{"compound": "Y₂C(0001) (R3̄m)/SrTl(111) (Pm3̄m) interface", "method": "r2SCAN+rVV10", "interface separation energy [J/m²]": 1.70, "shortest nearest-neighbor distance across the interface [angstrom]": 3.06, "contact potential difference V_CPD [eV]": 0.34}
{"compound": "Co(111) (Fm3̄m)/CaI₂(0001) (P3̄m1) interface", "method": "r2SCAN+rVV10", "remark": "this method failed a lab check: work of separation", "interface separation energy [J/m²]": 0.31}